ZrMoN2 (space group R-3m), at 10 GPa / DFT (PBEsol) / electronic density of states near the Fermi level (within about 0.2 eV) 0.507 states/eV per atom / mean Fermi velocity ⟨vF⟩ 5.134 10⁵ m/s